## Al on Ga's site near the interface of amorphous Al2O3 on β-Ga2O3(-201), β-Ga2O3, d = 7.0 Å from interface 1
HISS results
remark: one site in one model; shallow levels aren't counted
stable charge across the gap of β-Ga2O3: 0.00 e